First-principles data

When the CH2CHCHCH2/Ru(10-15) adsorption system is calculated with rev-vdW-DF2, the adsorption-induced change in zero-point energy is 0.01 eV, the net Bader charge of the adsorbate is -0.36 e, the ΔΦ (after minus before adsorption) at one adsorbate per 1.35 nm² is -0.37 eV and the highest unscaled harmonic adsorbate frequency ω_max is 3069 cm-1.
We ran rev-vdW-DF2 on surface-bound HBr on aluminum-terminated Al3Ti(110) and found that its adsorption-induced change in zero-point energy is 0.01 eV, its net Bader charge of the adsorbate is -0.14 e, its ΔΦ (after minus before adsorption) at one adsorbate per 1.4 nm² is 0.24 eV and its highest unscaled harmonic adsorbate frequency ω_max is 2017 cm-1.
We ran rev-vdW-DF2 on AlH2Cl(ads) on IrAl(110) with Al/Ir termination (remark: a bond is so stretched that an adsorbate may be little more than its pieces) and found that its adsorption-induced change in zero-point energy is 0.05 eV, its net Bader charge of the adsorbate is 0.87 e, its ΔΦ (after minus before adsorption) at one adsorbate per 1.02 nm² is -0.02 eV and its highest unscaled harmonic adsorbate frequency ω_max is 1940 cm-1.
We ran rev-vdW-DF2 on CH2CHCHO adsorbed on Ni(111) and found that its adsorption-induced change in zero-point energy is 0.03 eV, its net Bader charge of the adsorbate is -0.57 e, its ΔΦ (after minus before adsorption) at one adsorbate per 0.85 nm² is -0.67 eV and its highest unscaled harmonic adsorbate frequency ω_max is 3059 cm-1.
We ran rev-vdW-DF2 on the SiH2F2–MoSi2(110) adsorption system (tetragonal substrate, molybdenum/silicon surface termination) and found that its adsorption-induced change in zero-point energy is -0.07 eV, its net Bader charge of the adsorbate is -0.54 e, its ΔΦ (after minus before adsorption) at one adsorbate per 1.25 nm² is 0.61 eV and its highest unscaled harmonic adsorbate frequency ω_max is 1559 cm-1.
When SiF2 adsorbed on Si-terminated TiSi2(111) (Strukturbericht C54) is calculated with rev-vdW-DF2, the adsorption-induced change in zero-point energy is 0.05 eV, the net Bader charge of the adsorbate is -0.23 e, the ΔΦ (after minus before adsorption) at one adsorbate per 1.36 nm² is 0.25 eV and the highest unscaled harmonic adsorbate frequency ω_max is 821 cm-1.
When surface-bound HCl on silicon-terminated Mo3Si(110) is calculated with rev-vdW-DF2, the adsorption-induced change in zero-point energy is 0.03 eV, the net Bader charge of the adsorbate is -0.03 e, the ΔΦ (after minus before adsorption) at one adsorbate per 1.35 nm² is -0.05 eV and the highest unscaled harmonic adsorbate frequency ω_max is 2503 cm-1.
When the MoOF3/Mo(110) adsorption system is calculated with rev-vdW-DF2, the adsorption-induced change in zero-point energy is 0.04 eV, the net Bader charge of the adsorbate is -1.30 e, the ΔΦ (after minus before adsorption) at one adsorbate per 1.12 nm² is 0.50 eV and the highest unscaled harmonic adsorbate frequency ω_max is 664 cm-1.
We ran rev-vdW-DF2 on H2 adsorbed on Si-terminated PtSi(011) (axes b < a < c) and found that its adsorption-induced change in zero-point energy is 0.03 eV, its net Bader charge of the adsorbate is -0.01 e, its ΔΦ (after minus before adsorption) at one adsorbate per 1.58 nm² is -0.01 eV and its highest unscaled harmonic adsorbate frequency ω_max is 4273 cm-1.
We ran rev-vdW-DF2 on CH3NH2 adsorbed on Si-terminated IrSi(011) (axes b < a < c) and found that its adsorption-induced change in zero-point energy is 0.1 eV, its net Bader charge of the adsorbate is 0.00 e, its ΔΦ (after minus before adsorption) at one adsorbate per 1.57 nm² is -0.85 eV and its highest unscaled harmonic adsorbate frequency ω_max is 3363 cm-1.
When C2H6(ads) on Ti5Si3(0001) with Si/Ti termination is calculated with rev-vdW-DF2 (remark: the program warned about an electronic state), the adsorption-induced change in zero-point energy is 0.02 eV, the net Bader charge of the adsorbate is -0.06 e, the ΔΦ (after minus before adsorption) at one adsorbate per 1.44 nm² is -0.30 eV and the highest unscaled harmonic adsorbate frequency ω_max is 3016 cm-1.
We ran rev-vdW-DF2 on the SiCl2/Cu(111) adsorption system and found that its adsorption-induced change in zero-point energy is 0.03 eV, its net Bader charge of the adsorbate is 0.04 e, its ΔΦ (after minus before adsorption) at one adsorbate per 0.9 nm² is 0.22 eV and its highest unscaled harmonic adsorbate frequency ω_max is 497 cm-1.
We ran rev-vdW-DF2 on the BH2Cl/Co(0001) adsorption system and found that its adsorption-induced change in zero-point energy is 0.01 eV, its net Bader charge of the adsorbate is -0.44 e, its ΔΦ (after minus before adsorption) at one adsorbate per 0.85 nm² is -0.20 eV and its highest unscaled harmonic adsorbate frequency ω_max is 1915 cm-1.
We ran rev-vdW-DF2 on Ti(CH3CH(CH3)O)4 adsorbed on Al-terminated γ-TiAl(110) and found that its adsorption-induced change in zero-point energy is 0.05 eV, its net Bader charge of the adsorbate is -1.97 e, its ΔΦ (after minus before adsorption) at one adsorbate per 1.83 nm² is -0.97 eV and its highest unscaled harmonic adsorbate frequency ω_max is 3030 cm-1.
We ran rev-vdW-DF2 on [Al(CH3CH(CH2)CH3)2Cl] adsorbed on the RhAl(110) slab with both Al and Rh in its terminating layer (remark: an adsorbate has partly split) and found that its adsorption-induced change in zero-point energy is -0.09 eV, its net Bader charge of the adsorbate is -0.07 e, its ΔΦ (after minus before adsorption) at one adsorbate per 1.77 nm² is -0.31 eV and its highest unscaled harmonic adsorbate frequency ω_max is 3006 cm-1.
We ran rev-vdW-DF2 on RuO2 adsorbed on Ru/Si-terminated CsCl-type RuSi(110) (remark: the surface itself rearranges) and found that its adsorption-induced change in zero-point energy is 0.07 eV, its net Bader charge of the adsorbate is -2.03 e, its ΔΦ (after minus before adsorption) at one adsorbate per 0.97 nm² is 0.02 eV and its highest unscaled harmonic adsorbate frequency ω_max is 693 cm-1.
When adsorbed SiH2F2 on Ni–Si-terminated NiSi(010) (lattice constants ordered b < a < c) is calculated with rev-vdW-DF2, the adsorption-induced change in zero-point energy is -0.01 eV, the net Bader charge of the adsorbate is -0.14 e, the ΔΦ (after minus before adsorption) at one adsorbate per 1.16 nm² is 0.33 eV and the highest unscaled harmonic adsorbate frequency ω_max is 1550 cm-1.
When AlH2Cp adsorbed on Al-terminated θ-CuAl2(001) is calculated with rev-vdW-DF2, the adsorption-induced change in zero-point energy is 0.04 eV, the ΔΦ (after minus before adsorption) at one adsorbate per 1.46 nm² is -0.24 eV and the highest unscaled harmonic adsorbate frequency ω_max is 3149 cm-1.
When the NH3/W(110) adsorption system is calculated with rev-vdW-DF2, the adsorption-induced change in zero-point energy is 0.1 eV, the net Bader charge of the adsorbate is 0.07 e, the ΔΦ (after minus before adsorption) at one adsorbate per 1.14 nm² is -0.75 eV and the highest unscaled harmonic adsorbate frequency ω_max is 3426 cm-1.
We ran rev-vdW-DF2 on the CF4/Rh(111) adsorption system and found that its adsorption-induced change in zero-point energy is 0.02 eV, its net Bader charge of the adsorbate is -0.04 e, its ΔΦ (after minus before adsorption) at one adsorbate per 1.01 nm² is -0.09 eV and its highest unscaled harmonic adsorbate frequency ω_max is 1189 cm-1.
When adsorbed WO2Cl on Si-terminated tetragonal WSi2(112) is calculated with rev-vdW-DF2, the adsorption-induced change in zero-point energy is 0.04 eV, the net Bader charge of the adsorbate is -1.67 e, the ΔΦ (after minus before adsorption) at one adsorbate per 1.24 nm² is 0.54 eV and the highest unscaled harmonic adsorbate frequency ω_max is 597 cm-1.
When the C2H6/Ir(211) adsorption system is calculated with rev-vdW-DF2, the adsorption-induced change in zero-point energy is -0.03 eV, the net Bader charge of the adsorbate is 0.09 e, the ΔΦ (after minus before adsorption) at one adsorbate per 1.09 nm² is -0.70 eV and the highest unscaled harmonic adsorbate frequency ω_max is 3031 cm-1.
We ran rev-vdW-DF2 on Al(C2H5)I2(ads) on Al3Sc(111) with Al/Sc termination (remark: some starts fell apart, so it may be short-lived) and found that its adsorption-induced change in zero-point energy is -0.01 eV, its net Bader charge of the adsorbate is -0.82 e, its ΔΦ (after minus before adsorption) at one adsorbate per 1.16 nm² is -0.01 eV and its highest unscaled harmonic adsorbate frequency ω_max is 2980 cm-1.
We ran rev-vdW-DF2 on CH3F(ads) on CoSi(100) with Co/Si termination and found that its adsorption-induced change in zero-point energy is 0.03 eV, its net Bader charge of the adsorbate is -0.02 e, its ΔΦ (after minus before adsorption) at one adsorbate per 1.17 nm² is -0.50 eV and its highest unscaled harmonic adsorbate frequency ω_max is 3063 cm-1.
We ran rev-vdW-DF2 on SiCl3CH3(ads) on TiSi(210) (Si-term., b < c < a) and found that its adsorption-induced change in zero-point energy is 0.01 eV, its net Bader charge of the adsorbate is -0.08 e, its ΔΦ (after minus before adsorption) at one adsorbate per 0.97 nm² is -0.52 eV and its highest unscaled harmonic adsorbate frequency ω_max is 3036 cm-1.
We ran rev-vdW-DF2 on SiF2I2 on Ni-terminated δ-Ni2Si(100), indexed with b < a < c and found that its adsorption-induced change in zero-point energy is 0.01 eV, its net Bader charge of the adsorbate is 0.12 e, its ΔΦ (after minus before adsorption) at one adsorbate per 1.05 nm² is -0.59 eV and its highest unscaled harmonic adsorbate frequency ω_max is 915 cm-1.
We ran rev-vdW-DF2 on surface-bound AlF2I on aluminum-terminated Al3Ta(110) and found that its adsorption-induced change in zero-point energy is 0.01 eV, its net Bader charge of the adsorbate is -0.95 e, its ΔΦ (after minus before adsorption) at one adsorbate per 1.4 nm² is 0.45 eV and its highest unscaled harmonic adsorbate frequency ω_max is 504 cm-1.
We ran rev-vdW-DF2 on surface-bound AlF3 on aluminum-terminated RuAl(100) and found that its adsorption-induced change in zero-point energy is 0.03 eV, its net Bader charge of the adsorbate is -0.47 e, its ΔΦ (after minus before adsorption) at one adsorbate per 1.07 nm² is 0.80 eV and its highest unscaled harmonic adsorbate frequency ω_max is 786 cm-1.
When surface-bound TaF5 on silicon-terminated TaSi2(10-12) is calculated with rev-vdW-DF2, the adsorption-induced change in zero-point energy is 0 eV, the net Bader charge of the adsorbate is -0.35 e, the ΔΦ (after minus before adsorption) at one adsorbate per 1.53 nm² is 0.33 eV and the highest unscaled harmonic adsorbate frequency ω_max is 677 cm-1.
We ran rev-vdW-DF2 on AlF(ads) on NiAl(110) with Al/Ni termination and found that its adsorption-induced change in zero-point energy is 0.05 eV, its net Bader charge of the adsorbate is 0.69 e, its ΔΦ (after minus before adsorption) at one adsorbate per 0.94 nm² is 0.41 eV and its highest unscaled harmonic adsorbate frequency ω_max is 827 cm-1.
When Rh(CH2CHCH2)3 on MnP-type RhSi(011), Si-terminated, in the b < a < c axis setting is calculated with rev-vdW-DF2, the adsorption-induced change in zero-point energy is -0.02 eV, the net Bader charge of the adsorbate is -1.07 e, the ΔΦ (after minus before adsorption) at one adsorbate per 1.58 nm² is -0.41 eV and the highest unscaled harmonic adsorbate frequency ω_max is 3123 cm-1.
When surface-bound SiH2I2 on silicon-terminated CoSi2(111) is calculated with rev-vdW-DF2, the adsorption-induced change in zero-point energy is 0.01 eV, the net Bader charge of the adsorbate is 0.03 e, the ΔΦ (after minus before adsorption) at one adsorbate per 1.12 nm² is -0.30 eV and the highest unscaled harmonic adsorbate frequency ω_max is 2187 cm-1.